Simulation summary

Compound  System  Functional  Remark  C–H distance in the transition state, breaking bond [Å]  Magnitude of the imaginary frequency at the transition state in the rigid-slab approximation [cm-1]  Q_ads^TS (Bader, net) [e]  Zero-point energy contribution to the forward activation barrier [eV]
reaction Ru(CH2CHCHCH2)(PhEt)* → Ru(CH2CHCCH2)(PhEt)* + H* on Ru(10-15) precovered with 5.9 CO per nm²  1.69 nm² cell, PhEt: ethylbenzene  rev-vdW-DF2  -  1.65  711  -0.23  -0.14
the reaction CH3CH(CH3)OH* → CH3CH(CH2)OH* + H* on Mo(110) precovered with 4.5 N(CH3)2 per nm²  1.12 nm² cell  rev-vdW-DF2  the layer rearranges into a higher form than its reference, and a lower one may exist  1.46  1100  -0.38  -0.15
the reaction cyclo[CH2CH2CH2CH2CH2CH2CH2CH2]* → cyclo[CH2CH2CH2CH2CH2CH2CH2CH]* + H* on Ir(100)  -  rev-vdW-DF2  -  1.50  871  0.09  -0.08
the reaction cyclo[CCCH2CHCHCHCHCH]* → cyclo[CCCH2CHCCHCHCH]* + H* on Rh(100)  -  rev-vdW-DF2  -  1.62  805  -0.51  -0.15
the reaction CH3CHCH* → CH2CHCH* + H* on Al/Cu-terminated η2-CuAl(001) (axes b < c < a)  -  rev-vdW-DF2  -  1.66  868  -1.38  -0.18
reaction Ni(CH2CHCH2)(Cp)* → Ni(CH2CHCH)(Cp)* + H* on Si-terminated NiSi2(111) precovered with 2.6 N(CH3)2 per nm²  surface cell area 1.15 nm²  rev-vdW-DF2  -  1.65  915  -1.43  -0.24